At the SOGGA11 level, a Pt<sub>Si</sub> center (next to 3 Co and 6 Ti) in hexagonal TiCoSi [#189] (1 of 9 replaced) (remark: doubtful: the average over energy may be far from the value at the Fermi level itself, and can even change the other way) shows an average DOS within approximately ±0.4 eV of the Fermi level of 0.763 states/eV per atom. At the DFT-r2SCAN level, a Hf<sub>Ti</sub> center in cubic Ti<sub>4</sub>Cu<sub>3</sub>O<sub>12</sub> [#204] (1 of 8 replaced) shows an average DOS within approximately ±0.4 eV of the Fermi level of 0.303 states/eV per atom.